Computed values

HfTa4Mo5 [R-3m]
functional: DFT-r2SCAN
surface energy weighted by Wulff facet area fractions: 2.786 J/m^2
Wulff shape flatness: 1
elongation of the equilibrium crystal shape: 1
sphericity of the Wulff shape: 0.95
5 nm particle formation energy: 0.231 eV atom⁻¹

CaAlSiH [P3m1], (11-20) surface
functional: DFT-r2SCAN
γ$_{surf}$: 1.01 J/m^2